adsorbed AlH(CH₃) on RhAl(110) (mixed Al/Rh termination, CH₂CHCH₂ precoverage 3.0 nm⁻²), periodic surface cell of 1.01 square nanometres by r2SCAN+rVV10//rev-vdW-DF2 (remark: the same calculation in rev-vdW-DF2 missed its lab check on clean surfaces) → formation energy (against Al(s) and CH4(g)) -1.31 eV
OH on CH₂CHCH₂/Ir(211) at a precoverage of 1.8 CH₂CHCH₂/nm², periodic surface cell of 1.09 square nanometres by r2SCAN+rVV10//rev-vdW-DF2 (remark: the same calculation in rev-vdW-DF2 missed its lab check on clean surfaces) → formation energy (against H2O(g) and H2(g)) -0.67 eV, change in adsorption energy from the clean surface (positive if weaker) 0.16 eV
atomic O adsorbed on Si-terminated MnP-type RhSi(011) (axes b < a < c) precovered with 15.2 Si per nm², periodic surface cell of 1.58 square nanometres by rev-vdW-DF2 (remark: this method missed its lab check on clean surfaces) → formation energy (against H2O(g) and H2(g)) -1.21 eV, change in adsorption energy from the clean surface (positive if weaker) -1.35 eV
chlorine interstitial (Cl_i) in a-In-Ga-Zn-O with In:Ga:Zn = 2:3:1, relative to ½Cl₂ with E_F at the conduction band minimum, for a site whose q = -1 configuration is chloride, Cl bridging two In atoms at 2.55 and 2.76 Å by HISS (remark: a learned potential made the glass; not checked against measurements; one site in one model; includes a lasting rearrangement of the glass) → formation energy (charge -1) -1.08 eV
nitrogen vacancy near the Al₂O₃/Al₀.₂₅Ga₀.₇₅N(0001) interface, 3.5 Å into the Al0.25Ga0.75N from interface 2, the N face, (000-1), of Al0.25Ga0.75N against Al2O3, at a site bonded to 4 Ga, Fermi level at the VBM of Al0.25Ga0.75N, against N2 molecules by HSE06 (remark: one site in one model; not converged with the cell's size; not checked against measurements) → formation energy (charge +3) -1.52 eV
CH₃CCHC(CH₂)O adsorbate on NiAl(100), Al-terminated by optB88-vdW//rev-vdW-DF2 (remark: the same calculation in rev-vdW-DF2 missed its lab check) → formation energy (against CH4(g), H2O(g) and H2(g)) 2.68 eV
near-interface N_O in an a-Al₂O₃/a-InGa₃Zn₂O₈ stack, 5.2 Å into the amorphous Al2O3 from interface 1, at a site bonded to 4 Al, Fermi level at the VBM of amorphous InGa3Zn2O8, against N2 molecules and O2 molecules by HISS (remark: one site in one model; not checked against measurements) → formation energy (charge 0) 5.35 eV, formation energy (charge -1) 8.25 eV
interstitial F atom near the interface of a Si₄O₅N₂ layer on Si(001), distance 0.6 Å into a-Si₄O₅N₂ from interface 2, bonding: 1 Si (charge +1), 1 Si (charge -1), E_F = VBM of Si, referenced to F₂ molecules by r²SCAN (remark: one site in one model; includes a wider rearrangement of the stack; its rebonding leaves an atom further out short of a bond; not checked against measurements) → formation energy (charge 0) -3.65 eV
adsorbed Co(CO) on CoAl(110) (mixed Al/Co termination, Al(CH₃) precoverage 6.6 nm⁻²), periodic surface cell of 0.91 square nanometres by rev-vdW-DF2 (remark: this method missed its lab check on clean surfaces) → formation energy (against Co(s), CH4(g), H2O(g) and H2(g)) 0.68 eV, change in adsorption energy from the clean surface (positive if weaker) -1.26 eV
gallium vacancy near the heterointerface of pseudomorphic Al₀.₂₅Ga₀.₇₅N grown on GaN(0001), Ga-polar (0001) GaN/Al₀.₂₅Ga₀.₇₅N interface 1, 3.6 Å deep in GaN, 4 N neighbours, E_F = E_VBM(GaN), referenced to α-Ga by HSE06 (remark: one site in one model; the defect moves or rebonds away from this site; a hybrid's energy for a metal is a doubtful reference; not checked against measurements) → formation energy (charge +3) 5.26 eV, formation energy (charge +2) 6.19 eV
CH₃CHOH on CH₂CHCH₂/Rh(111) at a precoverage of 3.0 CH₂CHCH₂/nm², periodic surface cell of 1.01 square nanometres by r2SCAN+rVV10//rev-vdW-DF2 (remark: the same calculation in rev-vdW-DF2 missed its lab check on clean surfaces; the slab's lower magnetic state isn't used) → formation energy (against CH4(g), H2O(g) and H2(g)) 1.80 eV, change in adsorption energy from the clean surface (positive if weaker) 0.50 eV
NH2NH adsorbed on Ru(0001) precovered with 11.8 F per nm², 1.02 nm² cell by r2SCAN+rVV10//rev-vdW-DF2 (remark: the same calculation in rev-vdW-DF2 missed its lab check on clean surfaces) → formation energy (against NH3(g) and H2(g)) -0.17 eV, change in adsorption energy from the clean surface (positive if weaker) -0.22 eV
V_O defect in amorphous In-Si-Zn oxide, In/Si/Zn = 3/1/2, site average, E_F at the conduction-band edge, referenced to ½O₂ by HISS (remark: a learned potential made the glass; not checked against measurements) → formation energy (charge +2) 3.95 eV
an O vacancy near the interface of amorphous HfO2 on amorphous Al2O3, 4.1 Å into the amorphous HfO2 from interface 1, at a site bonded to 3 Hf, Fermi level at the VBM of amorphous HfO2, against O2 molecules by HSE06 (remark: one site in one model; not converged with the cell's size; a lower structure may be missing; not checked against measurements) → formation energy (charge +2) -0.03 eV
Ga vacancy near the Si₃N₄ interface on both polar faces of Al₀.₂₅Ga₀.₇₅N, 5.8 Å into the Al0.25Ga0.75N from interface 1, the metal face, (0001), of Al0.25Ga0.75N against Si3N4, at a site bonded to 4 N, Fermi level at the VBM of Al0.25Ga0.75N, against α-Ga by r²SCAN (remark: one site in one model; not checked against measurements) → formation energy (charge 0) 7.38 eV, formation energy (charge -1) 8.43 eV, formation energy (charge -2) 9.97 eV, formation energy (charge -3) 11.90 eV
V_O defect in amorphous In-Ga-Zn oxide, In/Ga/Zn = 4/1/1, averaged over 7 sites with 4 In neighbours around the O site, E_F at the CBM, relative to ½O₂ by HSE06 (remark: a learned potential made the glass; not checked against measurements; some of its traps are shallow in r2SCAN, and may ionise in a larger cell; at some sites another trap is over 1 eV lower) → formation energy (charge 0) 3.40 eV